Compound  Space group  Functional  Result
CsRbK2ZnAs2  R3m  DFT-HSE06  lattice parameter along the a axis 5.889 Å; unit cell dimension c 28.64 Å; mass per unit volume 2.963 g/cc; nearest-neighbor distance averaged over all atoms 3.027 Å
BeMg3Te3S  Cm  PET-OMat-S (machine-learned potential)  arithmetic mean of the Voigt and Reuss shear moduli 18.31 GPa; Hill Young's modulus EH 48.11 GPa; polycrystalline Poisson's ratio ν (Hill average) 0.314; speed of sound (longitudinal, polycrystalline) 4.293 km/s; transverse acoustic velocity vT in polycrystalline form 2.236 km/s; θD^el 244.9 K